First-principles data

PET-MAD-S 1.6 (machine-learned potential) predicts that the (110) surface plane of AlRuNbMg (space group F-43m, no. 216) (8.8 Å film) has a surface energy of 1.6 J/m2.

PBEsol predicts that the (10-11) surface plane of RhIr<sub>4</sub> (space group R-3m, no. 166) (7.0 Å film) has a surface energy of 3.2 J/m2.

MACE-MPA-0 (machine-learned potential) gives the (100) surface plane of Zn<sub>2</sub>Rh<sub>5</sub>Ti (space group I4/mmm, no. 139) (9.8 Å film) a surface energy of 2.0 J/m2.

PET-OMAD-S (machine-learned potential) gives the (110) surface plane of Zn<sub>3</sub>PtCa (space group Cmcm, no. 63) (10.3 Å film) a surface energy of 0.9 J/m2.

HISS+SOC predicts that the (100) surface plane of Ga<sub>2</sub>InPtLa (space group P4/nmm, no. 129) (8.8 Å film) (remark: doubtful: it includes the strain energy of another functional's geometry) has a surface energy of 1.2 J/m2.

PBEsol gives the (100) surface plane of GaZnSr (space group Imm2, no. 44) (6.9 Å film) a surface energy of 0.9 J/m2.

LDA gives the (010) surface plane of Ti<sub>2</sub>FeSi<sub>2</sub> (space group C2/m, no. 12) (3.7 Å film) (remark: doubtful: it includes the strain energy of another functional's geometry) a surface energy of 2.7 J/m2.

PBEsol predicts that the (0001) surface of VMo4 (space group R-3m) (17.9 Å film) has a surface energy of 3.5 J/m2.